A rhodium dopant on a molybdenum site in 3R-molybdenum disulphide (5% Rh substitution) was studied in r2SCAN+D3(BJ), where its total magnetic moment per cell equals 3 μ_B and its maximum atom-resolved spin moment equals 0.598 μ_B.

The (110) face of Hf2MnRh in P4/mmm (thickness t = 4.5 Å) was studied in hybrid DFT (HSE06), where its DOS within ~0.2 eV of EF equals 0.563 states/eV per atom, its spin polarisation near the Fermi level equals -29.54 % and its maximum atom-resolved spin moment equals 3.563 μ_B.